At the r2SCAN level, Sr2Pd3ZnAl4 in P-4m2 shows a modulus of elasticity in shear of 20.6 GPa, an elastic modulus of 56.8 GPa, a transverse contraction ratio of 0.38, a crystallographic density D_x of 5.48 g/cc, a modulus of hydrostatic compression of 79.6 GPa and a universal anisotropy factor A_U of 0.56.
At the r2SCAN level, Zn2InSiAs4 in I-42m shows a modulus of elasticity in shear of 23.3 GPa, an elastic modulus of 62.8 GPa, a transverse contraction ratio of 0.35, a crystallographic density D_x of 5.13 g/cc, a modulus of hydrostatic compression of 67.7 GPa and a universal anisotropy factor A_U of 0.72.
According to r2SCAN, Mg6GaGe2 in Immm has a modulus of elasticity in shear of 39.2 GPa, an elastic modulus of 94.0 GPa, a transverse contraction ratio of 0.20, a crystallographic density D_x of 3.05 g/cc, a modulus of hydrostatic compression of 51.9 GPa and a universal anisotropy factor A_U of 0.01.
At the r2SCAN level, Y2MoRu3 in R-3m shows a modulus of elasticity in shear of 47.4 GPa, an elastic modulus of 130 GPa, a transverse contraction ratio of 0.37, a crystallographic density D_x of 8.78 g/cc, a modulus of hydrostatic compression of 165 GPa and a universal anisotropy factor A_U of 0.60.
According to r²SCAN+rVV10, CsRbSiTeS2 in C2/m has a modulus of elasticity in shear of 7.6 GPa, an elastic modulus of 19.7 GPa, a transverse contraction ratio of 0.30, a crystallographic density D_x of 3.53 g/cc, a modulus of hydrostatic compression of 15.9 GPa and a universal anisotropy factor A_U of 4.9.
At the r2SCAN level, Ti2NiGa3 in Pmm2 shows a modulus of elasticity in shear of 76.5 GPa, an elastic modulus of 193 GPa, a transverse contraction ratio of 0.26, a crystallographic density D_x of 6.90 g/cc, a modulus of hydrostatic compression of 135 GPa and a universal anisotropy factor A_U of 0.07.
According to r2SCAN, AgAu6Al in P4/mmm has a modulus of elasticity in shear of 17.0 GPa, an elastic modulus of 49.0 GPa, a transverse contraction ratio of 0.44, a crystallographic density D_x of 16 g/cc, a modulus of hydrostatic compression of 145 GPa and a universal anisotropy factor A_U of 1.3.
At the r2SCAN level, La2Mg4RhPd in Amm2 shows a modulus of elasticity in shear of 23.2 GPa, an elastic modulus of 61.0 GPa, a transverse contraction ratio of 0.31, a crystallographic density D_x of 5.18 g/cc, a modulus of hydrostatic compression of 54.6 GPa and a universal anisotropy factor A_U of 2.0.